{"formula": "GeSc2SeTeS2", "sg": "Imm2", "xc": "PBEsol", "remark": "doubtful: the cell and its end members may not have kept one structure", "mixing energy relative to GeSc2SeTe3 and GeSc2SeS3 in the Imm2 structure [meV per atom]": 17.96}